crystal; symmetry; functional; mean distance from Au to its 11 nearest neighbours [Å]
Ag5CuAu2; Pmm2; r2SCAN meta-GGA; 2.859